First-principles data

[SevenNet-0+D3(BJ) (machine-learned potential)] LaGe₂NbO₆ in #38: volume = 17 Å³ per atom